Computed values

| formula | system | method | remark | result |
|---|---|---|---|---|
| an N vacancy near the interface of Al2O3 on Al0.25Ga0.75N(0001) | 6.1 Å into the Al0.25Ga0.75N from interface 2, the N face, (000-1), of Al0.25Ga0.75N against Al2O3, at a site bonded to 1 Al + 3 Ga | r²SCAN | one site in one model; the same calculation in HSE06 missed its lab check | effective correlation energy U (charge +2) 0.01 eV; effective correlation energy U (charge +1) 2.64 eV; effective correlation energy U (charge 0) 0.30 eV |
| gaseous GeMe3(vinyl)⁺ | doublet, cation of: trimethyl(vinyl)germane | ωB97X-D3(BJ) | - | shortest Ge-C distance (center to ligand) 1.924 Å; longest Ge-C distance (center to ligand) 2.060 Å; smallest C-Ge-C angle 91 degrees; largest C-Ge-C angle 117 degrees |
| clean NiAl(110) | Mg atom (bonded to 5 C, and to 2 Ni and Al of the surface) of intact adsorbed MgCp2, areal coverage of 1.08 per square nanometer | r²SCAN ΔSCF on r²SCAN+rVV10 geometries | not checked against measurements; partly dissociated, with a bond stretched by over 18% | core-level Mg 2p3/2 binding-energy shift (relative to Mg bonded to 10 C in gaseous MgCp2, after adding the adsorbate-free surface's work function) -1.42 eV; initial-state part of the Mg 2p3/2 shift (relative to Mg bonded to 10 C in gaseous MgCp2, after adding the adsorbate-free surface's work function) 1.08 eV; final-state (screening) part of the Mg 2p3/2 shift (relative to Mg bonded to 10 C in gaseous MgCp2, after adding the adsorbate-free surface's work function) -2.50 eV |
| the aqueous equilibrium [MoO3(H3SiO4)]⁻ ⇌ [MoO3(H2SiO4)]²⁻ + H⁺ | ligand, in any protonation state: silicate | LC-ωPBE-D3(BJ)/SMD//B3LYP-D4 with no outer waters and a literature proton hydration energy | the same calculation in ωB97M-V/SMD missed its lab check; the method's mean absolute error on like measurements is 4.1 log units | pKa at 25 °C 16.1 |
| gas-phase DEA reaction HSO₂ + e⁻ → SO₂ + H⁻ | - | CCSD(T)//ωB97X-D3(BJ) | not checked against measurements | thermochemical threshold energy at 0 K -0.04 eV |
| bare TiN(100) + 5.6 F/nm² | recoil ejection of F from the surface, outward normal impulse on an outermost fluorine atom bound to 1 surface titanium atom, 0.71 nm² simulation cell at 0 K | r²SCAN molecular dynamics | not checked against measurements; the fragment may still share charge with the slab where its flight was stopped | threshold recoil energy 6.34 eV; ratio of the threshold recoil energy to the frozen-atom removal energy 1.05 |
| polar orthorhombic (Pca21) HfO2 with Ce on 6.25% of the cation sites, with the dopants filling adjacent cation planes in turn, normal to the polar phase's b axis | stress-free, Hf30Ce2O64 cell | LDA | - | lattice constant a 5.202 Å; lattice constant b 5.006 Å; lattice constant c 5.024 Å |
| tetragonal (P42/nmc) HfO2 with Bi on 12.5% of the cation sites and compensating vacancies on 3.12% of the O sites | stress-free, one quasi-random Hf28Bi4O62 cell | GGA-PBEsol | the same calculation in r2SCAN+rVV10 missed its lab check; the tetragonal cell is distorted, and is tetragonal only on average | mean static permittivity (at fixed strain) 35.4; lowest principal static permittivity (at fixed strain) 25.2; middle principal static permittivity (at fixed strain) 33.5; highest principal static permittivity (at fixed strain) 47.6 |